DFT results

- CoNi3GeSi3 in R3, #146, +3% isotropic strain within the (0001) plane: LDA N(E) within ~0.2 eV of E_F 0.385 states/eV per atom
- Ag3InP2O8 in C2/m, +1.5% biaxial strain in the (001) plane: PBEsol electron band mass 0.44 mₑ
- Au4Si in I4/m, #87: r2SCAN+SOC N(E) within ~0.2 eV of E_F 0.272 states/eV per atom
- TaCoGe in F-43m: PBEsol calculated band-gap energy 1.2 eV
- Ga in Pa-3, #205: WC (remark: doubtful) N(E) within ~0.2 eV of E_F 0.370 states/eV per atom
- Zn2Gd in Fd-3m, #227, under uniaxial strain of +2% in the [110] direction: PBEsol D_calc 8.542 g/cm³, mean NN distance 2.844 angstrom, shortest Zn–neighbor distance in the first coordination shell 2.685 angstrom, d_max from Zn to its first coordination shell 2.750 angstrom, average strain perpendicular to the loading direction -0.502 %
- Ti12Cu3Ni in I4/mmm, #139: r2SCAN N(E) within ~0.4 eV of E_F 1.022 states/eV per atom
- FeCoNi2 in I4/mmm, #139, -1.2% isotropic strain within the (001) plane: PET-OMat-S (machine-learned potential) elastic strain energy 3.007 meV/atom, mean in-plane stress (negative in compression) -3.799 GPa